DFT results

| compound | symmetry | functional | Sc quadrupolar coupling constant C$_Q$ (absolute value) [MHz] | highest-frequency Sc NQR line [MHz] |
|---|---|---|---|---|
| orthorhombic CaScSi$_2$ | Amm2 | r2SCAN meta-GGA | 4.90 | 1.01 |